DFT results

CH3 on Ru(10-15) in the presence of preadsorbed EtCp (1.8 ligands/nm²), 1.69 nm² cell by RPBE//rev-vdW-DF2 (remark: the same calculation in rev-vdW-DF2 missed its lab check on clean surfaces) → adsorption energy (negative if bound) -1.85 eV
N2H4 on Rh(211) at an initial Cp coverage of 1.7 nm⁻², 1.78 nm² cell by r²SCAN+rVV10//rev-vdW-DF2 (remark: the same calculation in rev-vdW-DF2 missed its lab check on clean surfaces; the search may have missed a lower arrangement of the layer; the slab's lower magnetic state isn't used) → adsorption energy (negative if bound) -1.65 eV
MoBr4 on Mo(110) with 10.7 preadsorbed O atoms per nm², 1.12 nm² cell by RPBE//rev-vdW-DF2 (remark: the same calculation in rev-vdW-DF2 missed its lab check on clean surfaces; a bond is so stretched that an adsorbate may be little more than its pieces; the layer rearranges into a higher form than its reference, and a lower one may exist; it may split as it lands; the layer has a lower arrangement that the search missed) → adsorption energy (negative if bound) -0.48 eV
CH3CH2OH on Ir(111) in the presence of preadsorbed EtCp (1.9 ligands/nm²), 1.61 nm² cell by r²SCAN+rVV10//rev-vdW-DF2 (remark: the same calculation in rev-vdW-DF2 missed its lab check on clean surfaces) → adsorption energy (negative if bound) -0.75 eV